First-principles data

Formula  Space group  Case  Theory  Near-Fermi-level density of states (DOS, window half-width ≈ 0.2 eV) [states/eV per atom]
ZrNiCuAl(110) surface  F-43m  thickness t = 8.6 Å  HSE12s  0.504